Task: estimate the DFT-r2SCAN result for AlF48Sn7Ti8 [P4/mmm, tetragonal].
Answer: formation enthalpy -3.18 eV per atom

Task: estimate the r2SCAN+rVV10 result for MoNb4Te4 [I4/m, tetragonal].
Answer: formation enthalpy -0.45 eV per atom

Task: estimate the SCAN result for HfRuY2 [Pnma, orthorhombic].
Answer: formation enthalpy -0.28 eV per atom

Q: What does DFT-r2SCAN give for Nb9S2Se2 [C2/m, monoclinic]?
A: The formation enthalpy is -0.64 eV per atom.

Task: estimate the DFT-r2SCAN result for Bi2GeO8Te [P2/c, monoclinic].
Answer: formation enthalpy -1.31 eV per atom

Q: What does r2SCAN+rVV10 give for H2Mg9Mo4N16O2W4 [P-3m1, trigonal]?
A: The formation enthalpy is -1.23 eV per atom.

Q: What does DFT-r2SCAN give for FSSr [Cmce, orthorhombic]?
A: The formation enthalpy is -2.94 eV per atom.

Q: What does DFT-r2SCAN give for AlAu3ReSi [P4/nmm, tetragonal]?
A: The formation enthalpy is -0.28 eV per atom.

Task: estimate the r2SCAN+rVV10 result for MoRuV2 [Fm-3m, cubic].
Answer: formation enthalpy -0.31 eV per atom

Q: What does DFT-r2SCAN give for AlCo3Ga4Ir2 [C2/m, monoclinic]?
A: The formation enthalpy is -0.39 eV per atom.

Q: What does r2SCAN+rVV10 give for MgO5Zn4 [P4_2/m, tetragonal]?
A: The formation enthalpy is -1.88 eV per atom.

Q: What does r2SCAN+rVV10 give for CoCu2NiTe8 [P-3m1, trigonal]?
A: The formation enthalpy is -0.07 eV per atom.

Q: What does r2SCAN+rVV10 give for MgO2Te3Th2 [I4/mmm, tetragonal]?
A: The formation enthalpy is -2.40 eV per atom.

Q: What does DFT-r2SCAN give for Al3Co [Cmcm, orthorhombic] (NM calculation)?
A: The formation enthalpy is -0.32 eV per atom.
Experimentally, Al3Co (phase not stated) has a formation enthalpy of -36.4 kcal/mol (298 K).

Task: estimate the DFT-r2SCAN result for Ba3LaO12Ru2Ta2 [P-4m2, tetragonal].
Answer: formation enthalpy -2.80 eV per atom

Task: estimate the DFT-HSE06 result for Th3GeSi4 [Amm2].
Answer: formation enthalpy -0.71 eV per atom